## GaP [No. 216], P recoil, 144-atom cell, T = 0 K, struck atom bound to 4 Ga atoms, initial momentum tilted about 3° from [111] and 68° from the direction of a bonding partner, Ga atom 4.0 Å forward along the recoil axis at a lateral offset of 2.0 Å
r²SCAN molecular dynamics results
highest kinetic energy reached by any atom except the primary knock-on atom after a recoil of 6.91 eV: 1.7 eV
highest kinetic energy reached by any atom except the primary knock-on atom after a recoil of 8.29 eV: 1.9 eV
highest kinetic energy reached by any atom except the primary knock-on atom after a recoil of 9.95 eV: 2.5 eV
highest kinetic energy reached by any atom except the primary knock-on atom after a recoil of 10.9 eV: 2.5 eV
highest kinetic energy reached by any atom except the primary knock-on atom after a recoil of 11.9 eV: 1.7 eV
highest kinetic energy reached by any atom except the primary knock-on atom after a recoil of 13.1 eV: 1.4 eV